Simulation summary

Si2 Sn3 (space group R-3m), (0001) in-plane biaxial strain of +1% | MACE-MPA-0 (machine-learned potential) | atomic volume: 29.2 Å³/atom
Al1 In2 N2 Sb1 (space group P-3m1) | optB88-vdW | atomic volume: 16.5 Å³/atom
Al1 B4 N5 (space group I-4m2), (100) in-plane biaxial strain of -0.5% | GFN1-xTB (tight binding) | atomic volume: 6.8 Å³/atom
Ge1 La4 P1 Te2 (space group Cmmm) | DFT (PBEsol) | atomic volume: 30.4 Å³/atom